{"formula": "monoclinic HfO2", "sg": "P21/c", "case": "Sc_Hf–Zr_Hf center, charge +1, spin 1, about C1 symmetry, nucleus: Sc with 7 O at 2.11 to 2.21 Å, part of the defect, 2.16 Å from the atom with the most spin", "xc": "PBEsol on HSE06 geometries", "atomic spin population (Voronoi partitioning) [electrons]": -0.015}